Calculations on stannite-type silver zinc tin sulfide with LDA (remark: doubtful: it includes the strain energy of another functional's geometry) yield an energy difference ΔE with respect to the I-4 phase of 15.50 meV atom⁻¹.
Calculations on wurtzstannite CZTS with r2SCAN (remark: doubtful: it includes the strain energy of another functional's geometry) yield an energy difference ΔE with respect to the I-4 phase of 7.95 meV atom⁻¹.
Calculations on defect stannite zinc thiogallate with r2SCAN+D3(BJ) yield an energy difference ΔE with respect to the I-4 phase of 7.35 meV atom⁻¹.
With MS2, we obtain for AlPO4 in P21 (remark: doubtful: it includes the strain energy of another functional's geometry) an energy difference ΔE with respect to the I-4 phase of 5.49 meV atom⁻¹.
Calculations on LiH2N in P-42_1m, No. 113 with PBE+D3 yield an energy difference ΔE with respect to the I-4 phase of 11.15 meV atom⁻¹.